Computed values

cubic MnOs intermetallic [Pm-3m, #221]
functional: r²SCAN
enthalpy of formation: -0.1 eV/atom

cubic rubidium lithium thallium fluoride (Rb2LiTlF6) [Fm-3m, #225]
functional: HSE
enthalpy of formation: -2.5 eV/atom

cubic Mn2HgPo4 [Fd-3m, #227]
functional: r²SCAN
mass density: 8.36 g/cc
ΔE vs. competing phases: 24 meV atom⁻¹
energy of cohesion: 2.41 eV/atom
density of states at the Fermi energy: 0.44 per eV per atom

CaPtZn2 [Cmcm]
functional: r²SCAN
modulus of elasticity in shear: 22 GPa
elastic modulus: 58 GPa

rhombohedral La2MnNi3 intermetallic [R-3m, #166]
functional: r²SCAN
net spin moment: 0.6 μB/atom

trigonal barium nickel oxide (Ba2Ni2O5) [P3m1, #156]
functional: r2SCAN+U
net spin moment: 0.1 μB/atom

rhombohedral strontium indium sulfide (SrIn2S4) [R-3m, #166]
functional: HSE
enthalpy of formation: -1.1 eV/atom

tetragonal sodium aluminum sulfide (NaAlS2) [I-42d, #122]
functional: r²SCAN
mass density: 2.10 g/cc
energy of cohesion: 4.07 eV/atom